DFT results

Q: What does GGA-PBEsol give for Ti3Nb3Al2C4 (space group P3m1) (+2% uniaxial strain along [11-20], other dimensions held)?
A: The density of electronic states g(E) within roughly 0.4 eV on either side of the Fermi level is 0.331 states/eV per atom, the strain energy per atom is 5.265 meV per atom and the uniaxial stress σ (positive in tension) is 6.851 GPa.

Q: What does RPBE give for Ti3Ta2Al11 (space group P4mm)?
A: The density of electronic states g(E) within roughly 0.4 eV on either side of the Fermi level is 0.401 states/eV per atom.

Task: estimate the GGA-PBEsol result for Nb7Cu6 (space group R-3m).
Answer: density of electronic states g(E) within roughly 0.4 eV on either side of the Fermi level 0.835 states/eV per atom

Task: estimate the SCAN result for Pt3B (space group Pnma).
Answer: density of electronic states g(E) within roughly 0.4 eV on either side of the Fermi level 0.486 states/eV per atom

Task: estimate the LDA result for W3Mo5N8 (space group P-6m2).
Answer: density of electronic states g(E) within roughly 0.4 eV on either side of the Fermi level 0.398 states/eV per atom

Task: estimate the GGA-PBE result for Co4B3 (space group C2/c).
Answer: density of electronic states g(E) within roughly 0.4 eV on either side of the Fermi level 0.898 states/eV per atom, spin polarisation near the Fermi level -29.48 % and largest local magnetic moment (spin contribution) 0.382 μ_B

Task: estimate the GGA-PBE result for Al8C3Si3 (space group Cm) (+2% biaxial strain in the (001) plane).
Answer: density of electronic states g(E) within roughly 0.4 eV on either side of the Fermi level 0.189 states/eV per atom and mean in-plane stress σ∥ (positive = tensile) 3.638 GPa

Task: estimate the r²SCAN result for ordered In0.5Ga0.5Te0.5Se0.5 (space group P2/m).
Answer: density of electronic states g(E) within roughly 0.4 eV on either side of the Fermi level 0.345 states/eV per atom